fcc Th by r²SCAN -> compression modulus 55 GPa [experiment: bulk modulus = 54.27 GPa (fcc)]
tetragonal CoHg7Cu8Ag8Ge8S32 in I-4, no. 82 by r²SCAN -> compression modulus 69 GPa
trigonal Ti-Mn-Fe compound TiMnFe4 in P-3m1, no. 164 by r²SCAN -> compression modulus 122 GPa
rhombohedral lithium scandium oxide (LiScO2) in R-3m, no. 166 by r²SCAN -> compression modulus 117 GPa
ZnTiNb2O8 in Cm by r²SCAN -> compression modulus 182 GPa
tetragonal Ti-Ir-Pt compound TiIrPt2 in P4/mmm, no. 123 by r²SCAN -> compression modulus 282 GPa
rhombohedral Li-Cu compound Li6Cu7 in R-3m, no. 166 by r²SCAN -> compression modulus 60 GPa
Bi2GeTe4 in R-3m by r2SCAN+rVV10 -> compression modulus 32 GPa
tetragonal Li-Ac-Bi compound LiAcBi in P4/nmm, no. 129 by r2SCAN+rVV10 -> compression modulus 41 GPa
rhombohedral NiZrB2O6 in R-3, no. 148 by r2SCAN+U -> compression modulus 171 GPa
TlLu7Y8O16(O2)8 in Cm by r²SCAN -> compression modulus 163 GPa
tetragonal MoO2 by r2SCAN+U -> compression modulus 245 GPa
tetragonal Ta4GeB in P4/mcc, no. 124 by r2SCAN+rVV10 -> compression modulus 237 GPa
rhombohedral magnesium cadmium tungsten oxide (Mg2CdWO6) in R3, no. 146 by r²SCAN -> compression modulus 141 GPa
orthorhombic sodium titanium oxide (Na4TiO4) in Cmcm, no. 63 by r²SCAN -> compression modulus 64 GPa
tetragonal VBO4 in I-4, no. 82 by r2SCAN+U -> compression modulus 21 GPa
orthorhombic calcium cadmium phosphide (Ca2CdP2) in Cmc2_1, no. 36 by r2SCAN+rVV10 -> compression modulus 54 GPa
tetragonal strontium palladium hafnium oxide (Sr8Pd23HfO32) in I-4m2, no. 119 by r²SCAN -> compression modulus 171 GPa
Y2HfN3 in Immm by r²SCAN -> compression modulus 203 GPa
rhombohedral bismuth nickel indium oxide (BiNi2InO6) in R3, no. 146 by r²SCAN -> compression modulus 164 GPa
orthorhombic strontium gallium silicide (Sr2GaSi) in Amm2, no. 38 by r2SCAN+rVV10 -> compression modulus 41 GPa
tetragonal iron rhodium germanide (Fe3Rh4Ge) in P4/mmm, no. 123 by r²SCAN -> compression modulus 219 GPa
monoclinic Ir16Si15As in Cm, no. 8 by r²SCAN -> compression modulus 221 GPa
orthorhombic scandium germanide (ScGe3) in Cmcm, no. 63 by r2SCAN+rVV10 -> compression modulus 89 GPa